Simulation summary

orthorhombic germanium monosulfide, ultrathin sheet, 1L by r²SCAN => hole mass (harmonic mean over directions) 0.312 m_e